DFT results

At the HSE level, CsRb3KNaAs2 in P3m1 shows a crystal density of 3.133 g cm⁻³, an average nearest-neighbor distance ⟨dNN⟩ of 3.496 angstrom, a unit-cell edge length a of 5.710 angstrom, a length of lattice vector c of 11.28 angstrom, a Rb–neighbour distance averaged over the 11 closest atoms of 3.775 angstrom and a Cs–neighbour distance averaged over the 11 closest atoms of 3.823 angstrom. According to SevenNet-l3i5 (machine-learned potential), arsenic substituting for tellurium (AsTe) (site 1 of 4) in Cd7Se3Te4 in R3m (site fraction 1/12) has a substitution energy E_sub of 1.02 eV. At the HSE12 level, the (11-20) facet of Ga2Zn2Ca2Sr in R-3m (11.2-Å-thick slab) shows a vacuum work function of 3.43 eV. According to GGA-PBEsol, Cu3RhMg4 in P4/mmm has a D(E) averaged from about 0.4 eV below to about 0.4 eV above EF of 0.395 states/eV per atom. According to HSE, chlorine substituting for sulfur (ClS) in Ti4C2SSe in P-6m2 (site fraction 1/4) has a substitution energy E_sub of 1.30 eV. According to AM05, the (1 0 0) facet of Ga6Mg2Ba in Immm (8.6-Å-thick slab) has a vacuum work function of 3.24 eV. At the GGA-PBEsol level, the (100) surface of SrBe2PAs in I4mm (7.4 Å film) (remark: doubtful: the cells may differ in a second way, such as a distortion that only some of them made, so their differences needn't come from the stated change) shows a surface energy γ of 0.77 J/m². At the r²SCAN level, ZnMg3C4N8 in C2 shows an electron effective mass of 0.74 m0. According to HSE, zinc substituting for copper (ZnCu) in Cu2Mg2Ca in I4/mmm (site fraction 1/10) (remark: doubtful: it includes the strain energy of another functional's geometry) has a substitution energy E_sub of -0.15 eV. At the r²SCAN level, boron substituting for silicon (BSi) in ZnCuAgSiTe4 in I-4 (site fraction 1/4) shows a substitution energy E_sub of 1.21 eV. According to HSE12s, AlRu5Ti4 in P4/mmm has an elastic stiffness constant C33 of 484.8 GPa, an elastic stiffness constant C44 of 106.2 GPa and a ν_VRH of 0.271. At the GGA-PBEsol level, the (10-10) facet of Ni2BaSi in R-3m (11.6-Å-thick slab) shows a surface energy γ of 1.39 J/m². According to GGA-PBEsol, the (11-20) surface of KBaSb in P63/mmc (8.9 Å film) has an ionisation energy of 2.75 eV. At the HSE level, the (1 0 0) facet of Al3Sc5 in I4/mmm (8.7-Å-thick slab) shows a calculated E_gap of 0.00 eV. According to r2SCAN+rVV10, the (1 0 0) facet of RuCoSrGe2 in I-4m2 (6.2-Å-thick slab) has a vacuum work function of 3.95 eV. According to GGA-PBEsol, MgZrRhZn in F-43m has a D(E) averaged from about 0.2 eV below to about 0.2 eV above EF of 0.700 states/eV per atom, a Fermi-surface average of vF of 4.151 10⁵ m/s, a Hill-averaged shear modulus GH of 43.01 GPa, an aggregate Young's modulus Y (VRH) of 115.8 GPa, an elastic stiffness constant C11 of 159.9 GPa and an elastic stiffness constant C12 of 108.4 GPa.